Within PBEsol, a sheet of Sn2S3 is found to have an ionization potential of 5.54 eV. Within HISS, the (001) surface of WIr8 (I4/mmm) (7.7 Å film) is found to have a work function of 5.62 eV. Within r2SCAN, the point defect Ti_Ca in K2NiF4-type C2S (substituted fraction x = 1/10) is found to have a computed widest gap near the Fermi level of 2.967 eV. Within PBEsol, the point defect O_i^× in Ti3CS (Cmcm) (30 atoms/cell) is found to have a density of states within about 0.4 eV of the Fermi level of 0.454 states/eV per atom. Within AM05, the point defect Sn_Pt in Cu3Pt (Pm-3m) (substituted fraction x = 1/8) is found to have a density of states within about 0.4 eV of the Fermi level of 0.303 states/eV per atom. The point defect Rh_Ta^× (next to 6 Pt, 2 Rh and 4 Ta) in Pt5RhTa6 (Immm) (36 atoms/cell) was studied in r2SCAN, where its mean outward shift of the defect site's first shell of neighbours equals -0.026 Å and its largest shift of a host atom equals 0.078 Å. Cu8Si(1 0 0) surface (I4/mmm) (3.8-Å-thick slab) was studied in PET-OMat-S (machine-learned potential), where its surface energy equals 1.67 J/m2. Within LDA, Ge2SSe (P21/c) is found to have an electron effective mass of 0.25 m_e. Within r2SCAN-L, PtPd2NiY4As4 (Pm) (remark: doubtful: it includes the strain energy of another functional's geometry) is found to have an energy of mixing from Y2NiPdAs2 and Y2PdPtAs2 in the Pmc21 structure of 6.521 meV/atom. The point defect Vac_C^× (site 3 of 4) in ordered Hf2.5Zr0.5C2N (P3m1) (48-atom supercell, referenced to the pure elements) was studied in r2SCAN+SOC (remark: doubtful: it includes the strain energy of another functional's geometry), where its formation energy equals 2.02 eV. IrSn4 (C2/m) was studied in r2SCAN, where its lattice constant a equals 8.974 Å, its lattice constant b equals 8.974 Å and its lattice constant c equals 5.769 Å. Within HSE06, CuNi3Y2(10-10) surface (P63/mmc) (13.2-Å-thick slab) is found to have a computed band gap of 0.00 eV. Within PBEsol, the point defect Vac_Ga^× (4-fold site) in Ga2NAs (R3m) (28 atoms/cell) (remark: doubtful) is found to have a density of states within about 0.4 eV of the Fermi level of 0.139 states/eV per atom. Within DD-RSH-CAM, Ti substituting for Cd in wurtzite CdSe (P63mc) (25% Ti) (remark: doubtful) is found to have a computed widest gap near the Fermi level of 1.268 eV and a computed gap between filled and empty levels of 1.268 eV. In the lab, undoped CdSe (α, P63mc) shows a band gap of 1.74 eV (298 K). Within EV93, a neutral Te vacancy in Zn3S2Te (Imm2) (30-atom cell) is found to have a computed widest gap near the Fermi level of 2.109 eV and a computed gap between filled and empty levels of 2.109 eV. Within r2SCAN, the (10-10) surface of Mg3ZnAl3Ge2 (P-62m) (17.5 Å film) is found to have a density of states within about 0.2 eV of the Fermi level of 0.273 states/eV per atom. Within PBEsol, the point defect Vac_Hf^× in Co9ZrHf2 (C2/m) (36-atom supercell, referenced to the pure elements) is found to have a formation energy of 3.82 eV. La6CN2(1 1 0) surface (P-1) (9.3-Å-thick slab) was studied in HSE06 (remark: doubtful: it includes the strain energy of another functional's geometry), where its surface energy equals 0.74 J/m2. Within HISS, CdAg2GeSe3Te(0 1 0) surface (Cm) (12.6-Å-thick slab) is found to have a computed band gap of 1.98 eV. Within EV93, Nb4HfN5(1 0 0) surface (I4/m) (10.5-Å-thick slab) is found to have a density of states within about 0.2 eV of the Fermi level of 0.384 states/eV per atom. KIBr (C2/m) was studied in DD-r2SCANH, where its computed band gap equals 4.50 eV. Within vdW-DF3-opt2, the point defect Se_Cu^× in Cu3Ba4O6Se (Im-3m) (28 atoms/cell) is found to have a density of states within about 0.4 eV of the Fermi level of 0.182 states/eV per atom. Within MACE-MPA-0 (machine-learned potential), ZrHfCSb (P-3m1) is found to have a shear modulus (Hill average) of 79.34 GPa, a Young's modulus (Hill average) of 205.3 GPa, an elastic constant C11 of 256.1 GPa, an elastic constant C12 of 114.5 GPa, an elastic constant C13 of 123.4 GPa and an elastic constant C33 of 257.6 GPa. Within PBEsol, the point defect C_Ge in thortveitite-type scandium pyrogermanate (substituted fraction x = 1/6) is found to have a substitution energy of 2.78 eV. A nanosheet of AcFBrI was studied in r2SCAN, where its lattice constant a equals 4.416 Å and its height between the outermost atoms equals 4.258 Å. As substituting for Se (site 2 of 3) in V2Sn2S5Se3 (Pm) (1 in 6) was studied in vdW-DF2 (remark: doubtful: it includes the strain energy of another functional's geometry), where its substitution energy equals 0.82 eV. Within HSE06, Rh2CaB2(0 1 0) surface (Fddd) (6.9-Å-thick slab) (remark: doubtful: it includes the strain energy of another functional's geometry) is found to have a surface energy of 1.85 J/m2. Within Stillinger-Weber (force field), CdZn4S3Te2 (Imm2) is found to have a volume of 24.2 Å³/atom. Within r2SCAN, WSi(1 0 1) surface (P4/nmm) (11.0-Å-thick slab) is found to have a work function of 4.81 eV. Within BEEF-vdW, Ga2InCdAu7 (C2) (remark: doubtful: it relaxed to a cell whose proportions differ from the given one's by over 8%) is found to have a volume of 20.9 Å³/atom. A neutral Zn vacancy in BaMgAu2Zn2 (C2/m) (24-atom cell, from the pure elements) was studied in r2SCAN, where its formation energy equals 0.86 eV. AlNiHf (P-62m) was studied in r2SCAN, where its density of states within about 0.4 eV of the Fermi level equals 0.420 states/eV per atom.